Calculated properties

compound	system	functional	remark	result
Ti-doped Σ5 (310)[001] symmetric tilt grain boundary in fcc Rh	substituting for Rh, 4.38 solute atoms per nm²	PBEsol + Landauer transport	the same calculation in r2SCAN missed its lab check on pure metals' clean boundaries; may not be converged	specific resistance added to the clean boundary's 0.136 fΩ m²; specific resistance 0.679 fΩ m²; mean electron reflection probability 61.5 %; Landauer conductance per area 0.9050 ×10¹⁵ S/m²
NiAl (CsCl prototype) with Al replaced by Cl at the Σ5 [001](210) STGB	1.36 solute atoms per nm²	PBEsol + Landauer transport	the same calculation in r2SCAN missed its lab check on pure metals' clean boundaries; may not be converged	specific resistance added to the clean boundary's 0.091 fΩ m²; specific resistance 0.874 fΩ m²; mean electron reflection probability 47.2 %; Landauer conductance per area 0.5400 ×10¹⁵ S/m²
H at the (11-23)[1-100] symmetric tilt grain boundary in hcp Ru	interstitial, 1.21 solute atoms per nm²	r2SCAN + Landauer transport	this method missed its lab check on pure metals' clean boundaries; may not be converged	specific resistance added to the clean boundary's -0.006 fΩ m²; specific resistance 0.643 fΩ m²; mean electron reflection probability 52.8 %; Landauer conductance per area 0.8217 ×10¹⁵ S/m²
H-doped Σ13 (510)[001] symmetric tilt grain boundary of bcc Mo	interstitial, 3.95 solute atoms per nm²	PBEsol + Landauer transport	the same calculation in r2SCAN missed its lab check on pure metals' clean boundaries; may not be converged	specific resistance added to the clean boundary's -0.057 fΩ m²; specific resistance 0.503 fΩ m²; mean electron reflection probability 39.0 %; Landauer conductance per area 0.7756 ×10¹⁵ S/m²
S substituting for Ni at the (110) twin boundary in MnP-type NiSi	1.47 solute atoms per nm²	PBEsol + Landauer transport	the same calculation in r2SCAN missed its lab check on pure metals' clean boundaries; may not be converged	specific resistance added to the clean boundary's 0.37 fΩ m²; specific resistance 1.52 fΩ m²; mean electron reflection probability 48.4 %; Landauer conductance per area 0.3183 ×10¹⁵ S/m²
Al at the grain boundary of a Σ5 (001) twist bicrystal of fcc Ir	substituting for Ir, 2.71 solute atoms per nm²	PBEsol with spin–orbit coupling + Landauer transport	the same calculation in r2SCAN missed its lab check on pure metals' clean boundaries; may not be converged	specific resistance added to the clean boundary's 0.119 fΩ m²; specific resistance 0.730 fΩ m²; mean electron reflection probability 58.4 %; Landauer conductance per area 0.7998 ×10¹⁵ S/m²
Ta on the Si sublattice at the (011) twin in C54 TiSi2	3.53 solute atoms per nm², with a the shortest axis and c the longest	PBEsol + Landauer transport	the same calculation in r2SCAN missed its lab check on pure metals' clean boundaries; may not be converged	specific resistance added to the clean boundary's 0.897 fΩ m²; specific resistance 1.68 fΩ m²; mean electron reflection probability 50.6 %; Landauer conductance per area 0.3014 ×10¹⁵ S/m²
P substituting for Al at the Σ11 (113)[1-10] symmetric tilt grain boundary in L12 Al3Sc	0.9 solute atoms per nm²	r2SCAN + Landauer transport	this method missed its lab check on pure metals' clean boundaries; may not be converged	specific resistance added to the clean boundary's -0.070 fΩ m²; specific resistance 1.67 fΩ m²; mean electron reflection probability 48.9 %; Landauer conductance per area 0.2926 ×10¹⁵ S/m²
B-doped Σ5 (310)[001] symmetric tilt grain boundary in fcc Cu	interstitial, 1.24 solute atoms per nm²	r2SCAN + Landauer transport	this method missed its lab check on pure metals' clean boundaries; may not be converged	specific resistance added to the clean boundary's 0.020 fΩ m²; specific resistance 0.172 fΩ m²; mean electron reflection probability 16.5 %; Landauer conductance per area 0.9563 ×10¹⁵ S/m²
Al substituting for Si at the (112)[1-10] symmetric tilt grain boundary in C11b MoSi2	2.44 solute atoms per nm²	PBEsol + Landauer transport	the same calculation in r2SCAN missed its lab check on pure metals' clean boundaries; may not be converged; sensitive to the cell, as the crystal has few channels	specific resistance added to the clean boundary's 10.5 fΩ m²; specific resistance 24.2 fΩ m²; mean electron reflection probability 77.7 %; Landauer conductance per area 0.03218 ×10¹⁵ S/m²
Co_Al substitution at the (112)[1-10] STGB in θ-CuAl2	1.21 solute atoms per nm²	LAK + Landauer transport	the same calculation in r2SCAN missed its lab check on pure metals' clean boundaries; may include another fault beside the boundary; a lower structure may exist; a lower, rearranged form isn't counted; may not be converged	specific resistance added to the clean boundary's 0.121 fΩ m²; specific resistance 0.734 fΩ m²; mean electron reflection probability 41.7 %; Landauer conductance per area 0.5682 ×10¹⁵ S/m²
Al-substituted Σ27 (1 -4 1)/(-11 -4 5) asymmetric boundary (Ru site, θ = 35.4°) of CsCl-type RuAl	lowest arrangement found, 3.53 antisite atoms per nm²	r2SCAN + Landauer transport	this method missed its lab check on pure metals' clean boundaries; includes any change in the boundary's own structure	specific resistance added to the clean boundary's 0.114 fΩ m²
interstitial C at the Σ9 (221)[1-10] symmetric tilt grain boundary in fluorite CoSi2	2.36 solute atoms per nm²	LAK + Landauer transport	the same calculation in r2SCAN missed its lab check on pure metals' clean boundaries; may not be converged	specific resistance added to the clean boundary's -0.4 fΩ m²; specific resistance 1.66 fΩ m²; mean electron reflection probability 57.2 %; Landauer conductance per area 0.3450 ×10¹⁵ S/m²